Calculated properties

DFT-r2SCAN run on orthorhombic LuGdO3 (Pnma) finished: theoretical density = 9.19 g/cm³, E_hull (compound itself excluded from the hull) = 46 meV atom⁻¹, energy of cohesion = 7.12 eV/atom
r2SCAN+rVV10 run on hexagonal Ir3K2Sb3 (P6_3/mcm) finished: theoretical density = 6.90 g/cm³, energy of cohesion = 4.18 eV/atom
DFT-r2SCAN run on orthorhombic InNaTe (Cmcm) finished: theoretical density = 4.59 g/cm³, E_hull (compound itself excluded from the hull) = 3 meV atom⁻¹, energy of cohesion = 2.65 eV/atom
r2SCAN+rVV10 run on monoclinic Mo12TiZr5O47Se (Cm) finished: theoretical density = 4.04 g/cm³, energy of cohesion = 6.16 eV/atom
DFT-r2SCAN run on tetragonal AgPtW (P4/nmm), non-spin-polarized finished: theoretical density = 16.83 g/cm³, energy of cohesion = 5.63 eV/atom, electronic DOS g(EF) = 0.397 per eV per atom
r2SCAN+rVV10 run on tetragonal InAgTe2 (P-4m2) finished: theoretical density = 5.93 g/cm³, E_hull (compound itself excluded from the hull) = 9 meV atom⁻¹, energy of cohesion = 3.00 eV/atom; vs experiment: InAgTe2 (I-42d): cohesive energy = 2.68 eV per atom (heat of atomization); InAgTe2 (chalcopyrite, I-42d): density = 6.12 g/cm³ (X-ray)
r2SCAN+rVV10 run on trigonal ZrSeS (P-31m) finished: theoretical density = 4.58 g/cm³, energy of cohesion = 5.58 eV/atom
DFT-r2SCAN run on orthorhombic Sn2InPt6Ni3Sb6 (Cmcm) finished: theoretical density = 10.86 g/cm³, E_hull (compound itself excluded from the hull) = 189 meV atom⁻¹, energy of cohesion = 4.30 eV/atom, electronic DOS g(EF) = 0.40 per eV per atom
DFT-r2SCAN run on monoclinic Na3Sb3O14As2 (P2_1/c) finished: theoretical density = 4.76 g/cm³, E_hull (compound itself excluded from the hull) = -22 meV atom⁻¹, energy of cohesion = 4.21 eV/atom
r2SCAN+rVV10 run on cubic InTlCl2 (P2_13) finished: theoretical density = 5.90 g/cm³, energy of cohesion = 2.99 eV/atom
DFT-r2SCAN run on tetragonal Ru2SrSb2 (I4/mmm) finished: theoretical density = 7.81 g/cm³, energy of cohesion = 4.40 eV/atom, electronic DOS g(EF) = 0.307 per eV per atom
DFT-r2SCAN run on orthorhombic GeO2 (Pbcn) finished: theoretical density = 6.27 g/cm³, E_hull (compound itself excluded from the hull) = 19 meV atom⁻¹, energy of cohesion = 4.99 eV/atom; vs experiment: GeO2 (phase not stated): density = 4.228 g/cm³ (given as specific gravity); GeO2 (rutile, P42/mnm): cohesive energy = 340.9 kcal/mol
DFT-r2SCAN run on tetragonal SnLu2S4 (P4_12_12) finished: theoretical density = 5.44 g/cm³, E_hull (compound itself excluded from the hull) = 71 meV atom⁻¹, energy of cohesion = 5.09 eV/atom
r2SCAN+U run on triclinic Ti15Gd15CaSiO48 (P1) finished: theoretical density = 6.92 g/cm³, E_hull (compound itself excluded from the hull) = 19 meV atom⁻¹
r2SCAN+rVV10 run on Ag2CdGeS4 (Pc) finished: theoretical density = 4.84 g/cm³, E_hull (compound itself excluded from the hull) = -11 meV atom⁻¹, energy of cohesion = 3.44 eV/atom; vs experiment: Ag2CdGeS4 (orthorhombic): density = 4.827 g/cm³ (calculated from X-ray cell)
DFT-r2SCAN run on monoclinic Re2O7 (P2_1/m) finished: theoretical density = 5.87 g/cm³, E_hull (compound itself excluded from the hull) = 35 meV atom⁻¹, energy of cohesion = 5.49 eV/atom; vs experiment: Re2O7 (P212121): density = 6.1 g/cm³ (298 K); Re2O7 (rhombic, P212121): cohesive energy = 5.2299 eV per atom (0 K)
r2SCAN+rVV10 run on trigonal SnBeF4 (P3) finished: theoretical density = 3.92 g/cm³, energy of cohesion = 4.75 eV/atom
DFT-PBEsol run on monoclinic In3Pt6Ca13Ba2 (C2/m) finished: theoretical density = 5.71 g/cm³, E_hull (compound itself excluded from the hull) = 18 meV atom⁻¹, electronic DOS g(EF) = 0.40 per eV per atom
r2SCAN+rVV10 run on YPS4 (I41/acd) finished: theoretical density = 3.05 g/cm³, E_hull (compound itself excluded from the hull) = -101 meV atom⁻¹, energy of cohesion = 4.60 eV/atom
r2SCAN+U run on triclinic W4Bi11LaTe4O42 (P1) finished: theoretical density = 8.71 g/cm³, E_hull (compound itself excluded from the hull) = 8 meV atom⁻¹
DFT-r2SCAN run on tetragonal Zr2ScS (P4_2/n) finished: theoretical density = 5.59 g/cm³, E_hull (compound itself excluded from the hull) = 116 meV atom⁻¹, energy of cohesion = 5.54 eV/atom, electronic DOS g(EF) = 0.71 per eV per atom
DFT-r2SCAN run on orthorhombic Sn2NaI3Br2 (Cmcm) finished: theoretical density = 4.06 g/cm³, E_hull (compound itself excluded from the hull) = 51 meV atom⁻¹, energy of cohesion = 2.61 eV/atom
DFT-r2SCAN run on AgIn5S8 (F-43m) finished: theoretical density = 4.84 g/cm³, E_hull (compound itself excluded from the hull) = -13 meV atom⁻¹, energy of cohesion = 3.47 eV/atom; vs experiment: Ag0.5In2.5S4 (alloy, spinel, Fd-3m): density = 4.92 g/cm³ (X-ray density)
DFT-r2SCAN run on cubic Ni16Si31B (I-43m) finished: theoretical density = 4.92 g/cm³, E_hull (compound itself excluded from the hull) = 27 meV atom⁻¹, energy of cohesion = 5.02 eV/atom, electronic DOS g(EF) = 0.25 per eV per atom